CuV2Te4 in No. 227
functional: r²SCAN+rVV10
magnitude of the spin contribution to the vanadium magnetic moment in the presence of SOC: 1.96 μB
net spin moment with SOC: 3.59 μB per formula unit

Mg3NpZr2N6 in No. 12
functional: DFT-r2SCAN
magnitude of the spin contribution to the neptunium magnetic moment in the presence of SOC: 2.36 μB

KPu2Br6 in No. 162
functional: r²SCAN+U
magnitude of the spin contribution to the plutonium magnetic moment in the presence of SOC: 5.05 μB
net spin moment with SOC: 10.72 μB per formula unit

CeNpN2Te in No. 107
functional: DFT-r2SCAN
magnitude of the spin contribution to the neptunium magnetic moment in the presence of SOC: 2.27 μB

Ni4PdPt in F-43m
functional: DFT-r2SCAN
magnitude of the spin contribution to the nickel magnetic moment in the presence of SOC: 0.74 μB
magnitude of the spin contribution to the platinum magnetic moment in the presence of SOC: 0.24 μB
net spin moment with SOC: 3.07 μB per formula unit

YScI4 in No. 10
functional: r²SCAN+rVV10
magnitude of the spin contribution to the scandium magnetic moment in the presence of SOC: 0.57 μB
net spin moment with SOC: 0.00 μB per formula unit

EuZn2Sn2 in No. 11
functional: DFT-r2SCAN
magnitude of the spin contribution to the europium magnetic moment in the presence of SOC: 6.88 μB

Fr3PtO4 in No. 139
functional: DFT-r2SCAN
magnitude of the spin contribution to the platinum magnetic moment in the presence of SOC: 0.80 μB
magnitude of the spin contribution to the oxygen magnetic moment in the presence of SOC: 0.38 μB

Li2BiPuS4 in No. 10
functional: DFT-r2SCAN
magnitude of the spin contribution to the plutonium magnetic moment in the presence of SOC: 4.52 μB

CrMn3Ir12 in No. 123
functional: DFT-r2SCAN
magnitude of the spin contribution to the chromium magnetic moment in the presence of SOC: 2.17 μB
magnitude of the spin contribution to the manganese magnetic moment in the presence of SOC: 3.42 μB
net spin moment with SOC: 3.83 μB per formula unit

Sc4HfAg in No. 123
functional: DFT-r2SCAN
magnitude of the spin contribution to the scandium magnetic moment in the presence of SOC: 0.27 μB

Gd2H2I3Cl in No. 156
functional: r²SCAN+rVV10
magnitude of the spin contribution to the gadolinium magnetic moment in the presence of SOC: 6.85 μB

HfMn2B2 in No. 139
functional: DFT-r2SCAN
magnitude of the spin contribution to the manganese magnetic moment in the presence of SOC: 2.32 μB

ZnFeI4 in No. 82
functional: r²SCAN+U+rVV10
magnitude of the spin contribution to the iron magnetic moment in the presence of SOC: 3.59 μB

CsEuHgTe3 in No. 63
functional: r²SCAN+rVV10
magnitude of the spin contribution to the europium magnetic moment in the presence of SOC: 6.57 μB

RbHgZnF6 in No. 12
functional: DFT-r2SCAN
magnitude of the spin contribution to the mercury magnetic moment in the presence of SOC: 0.20 μB

Hf2Fe2Si2C in No. 12
functional: DFT-r2SCAN
magnitude of the spin contribution to the iron magnetic moment in the presence of SOC: 0.52 μB

RbRuTeO6 in P312
functional: DFT-r2SCAN
magnitude of the spin contribution to the ruthenium magnetic moment in the presence of SOC: 1.52 μB

UPt2Si2 in No. 129
functional: DFT-r2SCAN
magnitude of the spin contribution to the uranium magnetic moment in the presence of SOC: 2.25 μB

Ac3Ni2AlO9 in P-3m1
functional: r²SCAN+U
magnitude of the spin contribution to the nickel magnetic moment in the presence of SOC: 1.22 μB
net spin moment with SOC: 2.00 μB per formula unit

Ba2GdAmO6 in Fm-3m
functional: DFT-r2SCAN
magnitude of the spin contribution to the gadolinium magnetic moment in the presence of SOC: 6.78 μB
magnitude of the spin contribution to the americium magnetic moment in the presence of SOC: 3.75 μB

Tl2NiGeO6 in No. 12
functional: r²SCAN+U
magnitude of the spin contribution to the nickel magnetic moment in the presence of SOC: 1.70 μB

BiCoFeO5 in Pbam
functional: r²SCAN+U
magnitude of the spin contribution to the iron magnetic moment in the presence of SOC: 3.72 μB

OsCl4 in No. 65
functional: r²SCAN+rVV10
magnitude of the spin contribution to the osmium magnetic moment in the presence of SOC: 1.00 μB